Calculated properties

Q: What does PBEsol+U+SOC give for La3As2Bi (P-3m1) (on the lattice of Y3As2Bi)?
A: The density of states within about 0.2 eV of the Fermi level is 0.281 states/eV per atom.

Q: What does HSEsol give for W6SiAs (Pm-3)?
A: The density of states within about 0.2 eV of the Fermi level is 0.390 states/eV per atom.

Q: What does r²SCAN give for ZnGa2In (P4/mmm) (in the InGa2Sn lattice)?
A: The density of states within about 0.2 eV of the Fermi level is 0.454 states/eV per atom.

Q: What does GGA-PBEsol give for W5Ta (Cmmm)?
A: The density of states within about 0.2 eV of the Fermi level is 0.378 states/eV per atom.